1. geikielite (MgTiO3): PBEsol, with HSE06's band energies acoustic phonons' share of the holes' resistance, to the nearest 5% 15 %, momentum relaxation time of holes 6 fs, hole mobility along c, where the crystal is tetragonal, trigonal or hexagonal 2 cm²/(V s), hole mobility from full matrix elements, along the best axis 3 cm²/(V s), size of the Seebeck coefficient with 10¹⁸ holes per cm³, by that model 750 μV/K, holes' density-of-states mass on HSE06's bands 12.69 mₑ
2. rhombohedral Hf2CuAl3 [R-3m]: r2SCAN bulk modulus 134 GPa
3. orthorhombic YRu2SiC [Cmcm]: r2SCAN volume 15 Å³ per atom
4. orthorhombic BaCu2SnSe4 [Ama2]: HSE06 calculated least direct gap 1.54 eV, calculated band gap with spin-orbit coupling 1.47 eV [experiment: band gap 1.72 eV (orthorhombic), band gap 1.8 eV]
5. tetragonal Cu2InAlSe4 [I-4]: HSE06 calculated band gap 1.5 eV
6. aragonite-type EuCO3: r2SCAN (remark: the magnetic order is undecided) net moment 1.4 μB per atom
7. Pd2PtCu [Cmmm], (100) surface: r2SCAN surface energy 1.9 J/m²
8. rhombohedral Mg2InTaO6 [R3]: r2SCAN shear modulus 86 GPa, Young's modulus 222 GPa
9. orthorhombic La3Pt4Zn4 [Immm]: r2SCAN net moment 0.0 μB per atom
10. orthorhombic Rb2S3 [Cmc2_1]: PBEsol calculated band gap 1.2 eV
11. tetragonal Zn5Te4S [I-4]: r2SCAN+rVV10 bulk modulus 57 GPa
12. tetragonal Ir5Pt4 [I4/mmm]: Ziman's formula (on r2SCAN's electron-phonon coupling, with PBEsol's spin-orbit correction) rise of the phonon-limited resistivity with temperature at 300 K in r2SCAN, with any correction for spin-orbit coupling 0.353 % per K